Computed values

With PBE, we obtain for galena (PbS) an a of 6.009 Å, a crystal density of 7.326 g/cc, a mean nearest-neighbour distance of 3.004 Å and a closest atom–atom distance of 3.004 Å. As measured, it has a = 5.936 Å (cubic, 299 K) and a density of 7.6 g/cm³ (rock salt, 300 K).